{"compound": "wurtzite AlN", "space_group": "P63mc", "system": "Cl on N's site, charge -1, spin 1/2, about Cs symmetry, nucleus: Al with 3 N at 1.88 to 1.97 Å and 1 Cl at 2.36 Å, 2.94 Å from the atom with the most spin, mean of 2 alike", "method": "hybrid DFT (HSE06)", "quadrupole coupling eQVzz/h of ²⁷Al [MHz]": 8.10, "field-gradient asymmetry η": 0.88, "net spin on the atom (in its Voronoi cell) [electrons]": 0.141, "net s spin on the atom (in its PAW sphere) [electrons]": 0.024, "net p spin on the atom (in its PAW sphere) [electrons]": 0.032, "net d spin on the atom (in its PAW sphere) [electrons]": 0.007}
{"compound": "alpha-aluminum(III) oxide", "space_group": "#167", "system": "V_Al–Cl_O center, charge -1, spin 1/2, about C1 symmetry, nucleus: Al with 6 O at 1.85 to 1.97 Å, 3.01 Å from the atom with the most spin", "method": "DD-PBE0 on HSE06 geometries", "quadrupole coupling eQVzz/h of ²⁷Al [MHz]": 1.64, "net spin on the atom (in its Voronoi cell) [electrons]": -0.001}